Formula	Case	Method	Remark	Result
rocksalt CaO	stress-free, space group Fm-3m, pseudocubic axes a ≤ b ≤ c, single domain at 0 K and fixed strain	GGA-PBEsol	not checked against measurements	permittivity between fields of ±1 MV/cm (along c) 15.7; polarization induced by 1 MV/cm (along c) 1.30 μC/cm²; energy density stored at 1 MV/cm (along c) 0.65 J/cm³
(001)-oriented anatase TiO2/SiO2 superlattice	2 and 2 cation planes in turn, stress-free, space group P21/m, the ideal anatase cell's axes a ≤ b, single domain at 0 K and fixed strain	r²SCAN+rVV10 with PBEsol's Born charges and ε∞	this method missed its lab check	permittivity between fields of ±1 MV/cm (normal to the layers) 10.6; polarization induced by 1 MV/cm (normal to the layers) 0.85 μC/cm²; energy density stored at 1 MV/cm (normal to the layers) 0.42 J/cm³
Sn-substituted perovskite BaTiO3 (1 Sn on Ti sites per 8 formula units)	fully relaxed, space group R3m, pseudocubic a ≤ b ≤ c, single-domain response at constant strain, 0 K	GGA-PBEsol	the same calculation in r2SCAN+rVV10 missed its lab check; the cell is polar, so this may be a frozen ferroelectric's response	permittivity between fields of ±1 MV/cm (along c) 46.9; polarization induced by 1 MV/cm (along c, in the stiffer sense) 3.43 μC/cm²; energy density stored at 1 MV/cm (along c, in the stiffer sense) 1.66 J/cm³; polarization induced by 1 MV/cm (along c, in the softer sense) 4.70 μC/cm²; energy density stored at 1 MV/cm (along c, in the softer sense) 2.54 J/cm³
Y/Ta-substituted SrHfO3 in the perovskite structure (1 Hf-site Y and 1 Hf-site Ta per 8 f.u.)	lowest arrangement found, stress-free, space group P-1, pseudocubic axes a ≤ b ≤ c, single domain at 0 K and fixed strain	GGA-PBEsol	not checked against measurements	permittivity between fields of ±1 MV/cm (along a) 40.9; polarization induced by 1 MV/cm (along a) 3.53 μC/cm²; energy density stored at 1 MV/cm (along a) 1.75 J/cm³